[r2SCAN molecular dynamics] initially clean Mo(110) with 4.8 F atoms added per nm², recoil ejection of MoF2 from the surface, outward normal recoil on the MoF2 moiety as a whole, bridging ligands shared with neighbours included, surface coordination 10 Mo-Mo/4 F-Mo, Mo 1.37 Å down from the highest atom, 0.84 nm² surface cell, 0 K, 10.04 eV, one trajectory: force on MoF2 at 161.02 fs (positive back toward the surface) = 0.72 eV/Å, force on MoF2 at 203.51 fs (positive back toward the surface) = 0.34 eV/Å